First-principles data

Task: estimate the optB88-vdW//rev-vdW-DF2 result for the reaction SiH2* → SiH* + H* on Si/Ti-terminated Ti5Si3(0001) (remark: the same calculation in rev-vdW-DF2 missed its lab check; the program warned about an electronic state; the barrier may be too low, as DFT didn't follow the whole path).
Answer: activation energy (Ea) relative to the adsorbed reactant state 0.41 eV

Task: estimate the optB88-vdW//rev-vdW-DF2 result for the reaction MoH2Cp2* → MoHCp2* + H* on Mo(110) precovered with 11.4 H per nm² (supercell area of 1.75 nm²) (remark: the same calculation in rev-vdW-DF2 missed its lab check on clean surfaces' barriers; an adsorbate's ring lies on the surface, and has nearly left its metal; an adsorbed state may be short-lived).
Answer: activation energy (Ea) relative to the adsorbed reactant state 0.13 eV

Task: estimate the rev-vdW-DF2 result for the CH2OH* → CHOH* + H* step on the (001) face of Al/Cu-terminated η2-CuAl, indexed with b < c < a (remark: this method missed its lab check).
Answer: activation energy (Ea) relative to the adsorbed reactant state 1.74 eV

Task: estimate the RPBE//rev-vdW-DF2 result for the reaction HCOOH* → CHOH* + O* on Rh(111) precovered with 1.3 (Cp) per nm² (1.57 nm² cell).
Answer: activation energy (Ea) relative to the adsorbed reactant state 1.24 eV and reverse Ea relative to isolated adsorbed products 0.77 eV

Q: What does r2SCAN+rVV10//rev-vdW-DF2 give for dissociation of adsorbed AlI3 into AlI2* and I* on Al-terminated NiAl(100) (remark: the same calculation in rev-vdW-DF2 missed its lab check; it probably has a faster way to split)?
A: The activation energy (Ea) relative to the adsorbed reactant state is 0.00 eV and the Ea,app (from the gas-phase reactant) is -3.18 eV.

Q: What does RPBE//rev-vdW-DF2 give for the reaction HfCp2Cl* → HfCp2* + Cl* on Hf/N-terminated HfN(100)?
A: The activation energy (Ea) relative to the adsorbed reactant state is 0.49 eV.

Q: What does rev-vdW-DF2 give for the Al(CH3)3Br* → Al(CH3)3* + Br* step on Al-terminated D0₂₃-ZrAl3(110) (remark: this method missed its lab check; only an estimate, as no saddle converged)?
A: The activation energy (Ea) relative to the adsorbed reactant state is 0.09 eV.

Q: What does RPBE//rev-vdW-DF2 give for [CH3][N]1[Si]2[N]([CH3])[C]12[CH3]* → cyclo[C(CH3)N(CH3)SiN(CH3)]* over Ru(10-11) (remark: a bond is so stretched that an adsorbate may be little more than its pieces; further bonds break past the saddle)?
A: The activation energy (Ea) relative to the adsorbed reactant state is 0.16 eV.

Q: What does r2SCAN+rVV10//rev-vdW-DF2 give for CH3C(C)C(CH)CH3* → CH3C(C)C(C)CH3* + H* on Al/Ru-terminated RuAl(110) (remark: the same calculation in rev-vdW-DF2 missed its lab check; the slab's lower magnetic state isn't used)?
A: The activation energy (Ea) relative to the adsorbed reactant state is 0.18 eV.

Q: What does optB88-vdW//rev-vdW-DF2 give for the reaction Ir(cyclo[CH2CH2CHCHCH2CHCHCH])(Cp)* → Ir(Cp)* + cyclo[CH2CH2CHCHCH2CHCHCH]* on Ir(100) (remark: the same calculation in rev-vdW-DF2 missed its lab check; an adsorbate's ring lies on the surface, and has nearly left its metal; a much lower path may exist; an earlier saddle may be higher)?
A: The activation energy (Ea) relative to the adsorbed reactant state is 1.39 eV.

Q: What does r2SCAN+rVV10//rev-vdW-DF2 give for chlorine loss from adsorbed SiCl2F (SiCl2F* → SiClF* + Cl*) on the Mo/Si-terminated (110) slab of tetragonal MoSi2 (remark: the same calculation in rev-vdW-DF2 missed its lab check)?
A: The activation energy (Ea) relative to the adsorbed reactant state is 0.02 eV.

Q: What does rev-vdW-DF2 give for the NiSi(010) surface step CH3CH(CH3)NCCH3(ad) → CH3CH(CH3)NCCH2(ad) + H(ad) (Ni/Si-terminated, cell edges b < a < c) (remark: this method missed its lab check)?
A: The activation energy (Ea) relative to the adsorbed reactant state is 0.94 eV.

Task: estimate the r2SCAN+rVV10//rev-vdW-DF2 result for the transfer of one chlorine atom from AlCl3* to the surface, leaving AlCl2*, on Al3Sc(111) (Al/Sc-terminated, 4.3 preadsorbed N(CH3)2/nm²) (supercell area of 1.16 nm²) (remark: the same calculation in rev-vdW-DF2 missed its lab check on clean surfaces' barriers; the layer rearranges into a higher form than its reference, and a lower one may exist; the saddle has no imaginary mode on a rigid slab; the surface itself rearranges).
Answer: activation energy (Ea) relative to the adsorbed reactant state 0.42 eV

Task: estimate the RPBE//rev-vdW-DF2 result for the dissociation of SiH3I* into SiH2I* and H* on the Si-terminated HfSi(210) surface (lattice parameters b < c < a) (remark: the barrier may be far too high, as the path may not begin at the reactant's lowest pose; it probably has a faster way to split).
Answer: activation energy (Ea) relative to the adsorbed reactant state 0.42 eV and Ea,app (from the gas-phase reactant) -0.55 eV

Task: estimate the r2SCAN+rVV10//rev-vdW-DF2 result for the transfer of one hydrogen atom from SiH2Cl2* to the surface, leaving SiHCl2*, on CoSi(100) (Co/Si-terminated, 4.3 preadsorbed PF3/nm²) (supercell area of 1.17 nm²) (remark: the same calculation in rev-vdW-DF2 missed its lab check on clean surfaces' barriers; the slab's lower magnetic state isn't used).
Answer: activation energy (Ea) relative to the adsorbed reactant state 0.10 eV, reverse Ea relative to isolated adsorbed products 0.20 eV, Ea,app (from the gas-phase reactant) -1.05 eV and change in transition-state energy from the clean surface, with both energies relative to the gas 0.49 eV

Q: What does RPBE//rev-vdW-DF2 give for dissociation of adsorbed Al(CH3)2Cl into Al(CH3)2* and Cl* on Al-terminated Ni2Al3(10-11)?
A: The activation energy (Ea) relative to the adsorbed reactant state is 0.25 eV and the Ea,app (from the gas-phase reactant) is -0.68 eV.

Task: estimate the RPBE//rev-vdW-DF2 result for the H-transfer step from adsorbed CH3CH2OH to the Pt(111) surface, CH3CH2OH* → CH2CH2OH* + H* (remark: the reactant is unbound in this method, so this means little).
Answer: activation energy (Ea) relative to the adsorbed reactant state 1.04 eV

Q: What does rev-vdW-DF2 give for SiH3Cl* dissociation into SiH2Cl* and H* on Si-terminated Mo3Si(110) with 17.7 preadsorbed F atoms per nm² (supercell area of 1.35 nm²) (remark: this method missed its lab check on clean surfaces' barriers; the surface itself rearranges; the layer rearranges into a higher form than its reference, and a lower one may exist)?
A: The activation energy (Ea) relative to the adsorbed reactant state is 3.05 eV, the reverse Ea relative to isolated adsorbed products is 1.33 eV and the Ea,app (from the gas-phase reactant) is 2.79 eV.

Q: What does rev-vdW-DF2 give for the reaction SiH3N(CH3)2* → N(CH3)2* + SiH3* on Si-terminated MnP-type RhSi(011) (axes b < a < c) precovered with 3.8 PF3 per nm² (supercell area of 1.58 nm²) (remark: this method missed its lab check on clean surfaces' barriers; the layer rearranges into a higher form than its reference, and a lower one may exist; an adsorbed state may be short-lived; it may split as it lands; the barrier may be far too high, as the path may not begin at the reactant's lowest pose; only an estimate, as no saddle converged)?
A: The activation energy (Ea) relative to the adsorbed reactant state is 0.40 eV.

Task: estimate the rev-vdW-DF2 result for Cl elimination from adsorbed IrCl(CO)3 to adsorbed Ir(CO)3 on Si-terminated IrSi(011) (lattice axes b < a < c) carrying 7.6 I/nm² (supercell area of 1.57 nm²) (remark: this method missed its lab check on clean surfaces' barriers; the saddle has no imaginary mode on a rigid slab; the layer rearranges into a higher form than its reference, and a lower one may exist).
Answer: activation energy (Ea) relative to the adsorbed reactant state 2.23 eV and Ea,app (from the gas-phase reactant) 1.65 eV

Q: What does r2SCAN+rVV10//rev-vdW-DF2 give for the reaction Pt(MeCp)(CH3)2* → Pt(MeCp)(CH3)* + CH3* on Si-terminated PtSi(011) (axes b < a < c) (remark: the same calculation in rev-vdW-DF2 missed its lab check)?
A: The activation energy (Ea) relative to the adsorbed reactant state is 0.57 eV.

Q: What does optB88-vdW//rev-vdW-DF2 give for dissociation of adsorbed Co(NO) into Co* and NO* on Co/Si-terminated CoSi2(110) (remark: the same calculation in rev-vdW-DF2 missed its lab check)?
A: The activation energy (Ea) relative to the adsorbed reactant state is 0.50 eV.

Q: What does r2SCAN+rVV10//rev-vdW-DF2 give for the reaction CH3CH(CH2)CH3* → CH3C(CH2)CH3* + H* on Al-terminated θ-CuAl2(001) precovered with 2.7 (Cp) per nm² (supercell area of 1.83 nm²) (remark: the same calculation in rev-vdW-DF2 missed its lab check on clean surfaces' barriers; the layer rearranges into a higher form than its reference, and a lower one may exist)?
A: The activation energy (Ea) relative to the adsorbed reactant state is 1.25 eV and the reverse Ea relative to isolated adsorbed products is 1.50 eV.

Q: What does r2SCAN+rVV10//rev-vdW-DF2 give for the reaction Ti(CH3)* → Ti* + CH3* on Si/Ti-terminated C54-TiSi2(131) (axes a < b < c) (remark: the same calculation in rev-vdW-DF2 missed its lab check)?
A: The activation energy (Ea) relative to the adsorbed reactant state is 0.97 eV.